Computed values

AlFe2O4 in P4122 / r2SCAN+U / electron effective mass m_n* (density of states) 4.6 m_0 / N_C (300 K) 2.5e+20 per cm³ / spacing of the two lowest conduction bands in the spin channel of the CBM 0.05 eV / energy of the opposite-spin conduction band minimum above the CBM 2.00 eV / hole effective mass m_h* 4.6 m_0 / density-of-states mass m_d* for holes 3.8 m_0
F6InLi2V in P1 / HSE / largest sphere-integrated V moment magnitude 1.50 μB
MgZnGa in Amm2 / r²SCAN / width of the energy range where the principal components of Re ε differ in sign 0.00 eV / average interband ε₂ between 800 and 2500 nm 45
As2CoIrMg2 in Ibam / r²SCAN / magnitude of m_s(Co) with SOC 1.16 μB